HSE06 predicts that Pb6S2Te3Se [Amm2] (remark: doubtful: the cell and its end members may not have kept one structure) has an enthalpy of mixing ΔH_mix from the I4/mmm end members Pb3SSe2 and Pb3STe2 of 10.29 meV/atom.